DFT results

crystal	space group	system	functional	remark	result
Cl-covered Ge(001)-2×1	-	reaction PH3(g) + Cl* → PH2* + HCl(g) (exchange with a surface group; the two bonds swap partners) at a surface Ge atom, 2.56 nm² simulation cell	r2SCAN+rVV10	-	zero-point energy correction to the activation energy from the adsorbed state -0.09 eV; ZPE(TS) − ZPE(separated reactants) -0.02 eV; change in the pre-reaction adsorption energy on including ZPE 0.07 eV; zero-point energy correction to the reaction energy from the separated reactants to the separated products -0.01 eV
hydroxylated rutile SnO2(110), with 4.7 terminal OH and 4.7 bridging OH per nm²	-	C atom (in C2H6In; bonded to 3 H and In; one of 2 alike) of the adsorbed product of the step O-H* + InMe3 → O-InMe2* + CH4, coverage 0.78 per nm²	HSE06 ΔSCF on r2SCAN+rVV10 geometries	its lab check passed, but had no case like this; the product may have lower forms	C 1s binding energy (referenced to the vacuum level of the adsorbate-free surface, calibrated to one measured line) 288.84 eV
fluorinated m-HfO2(001) with 7.6 bridging F/nm²	-	surface Hf atom (bonded to 4 O and 2 F, and to F of the adsorbate; 1.1 Å below the adsorbate-free surface's top heavy atom; one of 2 alike) beside reacted SiF4 (split into F3Si (on Hf and O) and F (on Hf)), at a coverage of 0.95/nm²	r2SCAN ΔSCF on r2SCAN+rVV10 geometries	its lab check passed, but had no case like this; one of several forms of this termination; the surface is metastable, as it has a lower form; its calibration, in a metal, may not carry over; other products may be lower; less sure for a transition metal in a compound	Hf 4f7/2 binding energy (referenced to the vacuum level of the adsorbate-free surface, calibrated to one measured line) 22.82 eV
In-Ga-O in the amorphous phase (In:Ga at. ratio 1:5)	-	Ga atom (bonded to 4 O; 3.63 Å from the defect) (the higher in coupling of 2 such) at an O vacancy holding one H (charge -1; as H on metal; the missing O was bonded to 3 Ga; nearest metals Ga at 1.6 Å, Ga at 1.8 Å, Ga at 2.5 Å, Ga at 3.4 Å and Ga at 3.6 Å)	HSE06 on r2SCAN geometries	such values missed their lab check; a learned potential made the glass; metals trap two of the electrons, and in HSE06 such forms are almost never as stable as charge +1	⁷¹Ga quadrupole coupling constant (C_Q) 34.0 MHz
splitting of surface-bound HCOOH into surface-bound CHOH and O on the molybdenum (110) surface already carrying 2.3 ethylcyclopentadienyl ligands per square nanometer	-	periodic surface cell of 1.75 square nanometres	harmonic transition-state theory on optB88-vdW//rev-vdW-DF2	the same calculation in rev-vdW-DF2 missed its lab check on clean surfaces' barriers	log10 of the forward rate constant in s⁻¹ at 200 °C 6.9; log10 of the forward rate constant in s⁻¹ at 300 °C 7.9; log10 of the forward rate constant in s⁻¹ at 400 °C 8.7; log10 k_b (s⁻¹ per site, unit coverages) at 300 °C -2.2
clean TiN(100) surface	-	Cl atom (in Cl3Zr; bonded to Zr, and to Ti of the surface; one of 3 alike) of the adsorbed product of the step ZrCl4 → ZrCl3* + Cl*, at a coverage of 0.86/nm²	r2SCAN+rVV10	the product may have lower forms	internuclear distance of the chlorine-zirconium bond 2.41 Å; Cl–Ti bond length to the surface 2.59 Å; height relative to the topmost heavy atom of the surface before adsorption 2.5 Å
(V_O + H) complex near the interface of a Hf0.5Zr0.5O2/SiO2 stack on a Si(001) substrate	-	0.1 Å into amorphous Hf0.5Zr0.5O2 from interface 2, the first SiO2/Hf0.5Zr0.5O2 interface	HISS	one site in one model; the defect moves or rebonds away from this site; includes a wider rearrangement of the stack; a lower structure may be missing; the passivant doesn't stay bonded at the defect; its depth differs with its charge; not checked against measurements	energy gained on binding a free hydrogen atom when the Fermi level lies at the valence band maximum of silicon 2.64 eV; H binding energy with respect to the isolated atom, Fermi energy at the centre of the Si band gap (positive if binding is favourable) 1.94 eV
amorphous In-Ga-Zn oxide (In:Ga:Zn = 1:4:1)	-	O atom (bonded to 1 In and 2 Ga; 3.42 Å from the defect) at an O vacancy (charge 0; the missing O was bonded to 1 In, 2 Ga and 1 Zn; nearest metals Ga at 1.5 Å, Zn at 1.7 Å, Ga at 2.3 Å, In at 2.3 Å and Ga at 3.5 Å)	HSE06 on r2SCAN geometries	such values missed their lab check; a learned potential made the glass	¹⁷O quadrupole coupling C_Q (eQV_zz/h) 5.37 MHz
Si(OEt)4 adsorbed on fluorinated bixbyite In2O3(111), with 3.4 bridging F per nm²	-	associative (non-dissociative) adsorption at 0.56 nm⁻²	rev-vdW-DF2//r2SCAN+rVV10	not checked against measurements; a bond of the surface opens	E_ads (negative for stable adsorption) -1.65 eV
AlN(0001), with three F for every four top Al atoms, after adsorbing 6.0 HF per nm²	-	1.00 nm² cell	rev-vdW-DF2//r2SCAN+rVV10	a rebuilt layer, which a real surface needn't reach; the polar slab has an unscreened field	ΔE_vac vs. the unmodified surface (referenced to the potential deep in the slab) -0.29 eV
fluorinated α-Al2O3(1-102), with 8.2 terminal F and 8.2 bridging F per nm²	-	etch step *AlF + *O + HF(g) + H2O(g) → *AlF-F + *O-H + H2O(g), where F is shared with Al (HF splitting its H-F bond over AlF and O, with H2O as the proton's relay), at a site with one Al that starts bonded to O at 1.83, O at 1.85, O at 1.88, O at 1.94, O at 2.00 and F at 1.93 Å, 1.22 nm² cell	HSE06-D3(BJ)//r2SCAN+rVV10	the surface is metastable, as it has a lower form	calculated initial thin-slab band gap including surface states 7.52 eV; E_HOMO − E_vac of the slab before reaction -12.47 eV; position of the slab's lowest empty level prior to reaction, with the vacuum level set to zero -4.95 eV
β-silicon nitride	#176	oxygen replacing nitrogen adjacent to an interstitial hydrogen atom, on N bonded to 3 Si at 1.73 Å on average, magnetization 1 μB per cell at charge -1 and 0 μB per cell at charge -2, not the lowest-energy form at charge -2	HSE06	one charge is never the lowest (negative U); the pair isn't bound at some charges; such energies were too low in their lab check	vertical optical transition energy for electron ionization at q = -2 2.48 eV; E_em^vert (h⁺ capture, initial q = -2) 3.28 eV
dissociation of adsorbed W(CH3)6 into adsorbed W(CH3)5 and CH3 on the Si-terminated (112) surface of tetragonal WSi2 carrying 14.5 Si adatoms per nm²	-	periodic surface cell of 1.24 square nanometres	rev-vdW-DF2	the search may have missed a lower arrangement of the layer	r(W···C) of the scissile bond in the transition structure 2.47 Å; magnitude of the TS imaginary frequency with the slab atoms held fixed 449 cm^-1; q_ads(TS), net Bader charge -0.05 e; zero-point energy correction to the forward activation energy -0.02 eV
the aqueous conversion of [AsO(C6H4O2)]⁻ (trigonal pyramidal, singlet, ligand bound by 2 phenolic O) to [As(C6H4O2)(OH)2]⁻ (seesaw, singlet, ligand bound by 2 phenolic O)	-	balanced by liquid water; ligand, in any protonation state: catecholate	PBE0-D3(BJ)/SMD//B3LYP-D4 with no outer waters	not checked against measurements	standard Gibbs energy change (ΔG°, 25 °C) 14.3 kJ mol⁻¹
the aqueous oxidation of the Si-Ge bond of SiH(OH)2-GeH3 (a cluster model of SiGe) by H2O2 with F⁻	-	3 further explicit waters, etchant at 1 mol/L, its parts already together, multistep oxidation	ωB97M-V/C-PCM//B3LYP-D4	this method missed its lab check	G_rel of the reactant complex (RC) at 25 °C, with the infinitely separated reactants set to zero 2.1 kJ mol⁻¹; ΔG_TS1 relative to the sum of the isolated reactants (Si–F bond making, T = 25 °C) 29.8 kJ mol⁻¹; relative Gibbs energy of intermediate 1 (adduct, 25 °C, separated reactants = 0) 17.6 kJ mol⁻¹; ΔG of the second intermediate vs. separated reactants (bond broken, new group bound to the center, 25 °C) -14.7 kJ mol⁻¹; Gibbs energy of the third transition state relative to the separated reactants (Ge-O forms, O-O breaks and 2 H transfers, 25 °C) 39.6 kJ/mol; free energy of the product complex with respect to the isolated reactants at 25 °C -464.4 kJ mol⁻¹
magnesium oxide (MgO)	-	boron replacing magnesium adjacent to sodium replacing magnesium, lowest-energy structure taken separately for each charge	HSE06	not checked against measurements	relaxation volume ΔV_rel of the -1 charge state, Fermi energy at the valence band edge 7.2 Å³; relaxation volume for q = -1, E_F at the CBM -3.2 Å³
missing O atom near the interface of amorphous Al2O3 with amorphous SiO2	-	6.1 Å into the amorphous SiO2 from interface 1, total charge 0, reaction: among the atoms of Si-Si + H2O, a step that breaks O-H and forms Si-H	r2SCAN+rVV10	one path at one site in one model; a more direct path may be much lower; may include a change elsewhere in the stack; the top is that of the reactants' approach, before the bond breaks; the bond breaks after this top; not checked against measurements	apparent reaction barrier measured from the isolated neutral site and gaseous H2O -0.66 eV
the reaction 1/2 [RuF5]2(g) + 6 Al(CH3)3(g) → RuAl(s) + 5 Al(CH3)2F(g) + 8 CH3(g)	-	-	optB88-vdW//rev-vdW-DF2	this method missed its lab check, putting depositions too far uphill	ZPE-uncorrected reaction energy (electronic energies only) 2.33 eV; reaction free energy at 200 °C with each gas at 1 bar -2.76 eV; reaction free energy at 300 °C with each gas at 1 bar -3.68 eV; reaction free energy at 400 °C with each gas at 1 bar -4.59 eV
amorphous In-Ga-Zn oxide (In:Ga:Zn = 3:2:1)	-	O atom (bonded to 2 In and 1 Ga; 2.74 Å from the defect) at interstitial H (charge +1; as a hydroxyl; nearest metals Zn at 2.4 Å, Ga at 2.5 Å, Zn at 2.5 Å, In at 2.9 Å and In at 3.1 Å)	r2SCAN	such values missed their lab check; a learned potential made the glass	¹⁷O quadrupole coupling C_Q (eQV_zz/h) 4.34 MHz; asymmetry parameter of the nuclear quadrupole interaction 0.44
cubic aluminum (Al)	#225	Si_Al + H_i defect complex, 108 atoms in the defect-free supercell	PBEsol on rescaled r2SCAN geometries	not checked against measurements	E_bind for the most energetically favourable geometry found (positive if bound) 0.006 eV
the gas-phase reaction W(CO)5(NH3) → W(CO)5 + NH3	-	-	a collision-limit estimate on PBE0-D3(BJ)	not checked against measurements	common logarithm of an upper bound on the high-pressure-limit rate constant in s⁻¹ at 200 °C 1.8; common logarithm of an upper bound on the high-pressure-limit rate constant in s⁻¹ at 300 °C 4.5; common logarithm of an upper bound on the high-pressure-limit rate constant in s⁻¹ at 400 °C 6.3
cubic niobium (Nb)	#229	Nb on an interstitial site at the 1/2⟨111⟩ dislocation of screw character, 1/2⟨111⟩ dislocation, line along ⟨111⟩, one defect every 8.5 Å along the dislocation	PBEsol	-	separation between the most favourable binding site and the centre of the dislocation core 1.3 Å; percentage excess in Voronoi volume at its preferred site in the pristine core 2.2 %
α-cristobalite SiO2(101) with OSiMe3 and OH coverages of 2.4 and 2.4 nm⁻²	-	C atom (bonded to 3 H and Al) of intact adsorbed AlMeCl2, at a coverage of 0.61/nm²	HSE06 ΔSCF on r2SCAN+rVV10 geometries	its lab check passed, but had no case like this; one of several forms of this termination	C 1s binding energy (referenced to the vacuum level of the adsorbate-free surface, calibrated to one measured line) 288.36 eV
N on O's site in amorphous Ga-Zn oxide (Ga:Zn = 5:1)	-	-	r2SCAN	a learned potential made the glass; not checked against measurements, and a related check on crystals missed	standard deviation over sites of the Fermi level at which charge states +1 and -1 have equal formation energy 0.27 eV; standard deviation over sites of the (+1/-1) transition level above the valence band maximum 0.28 eV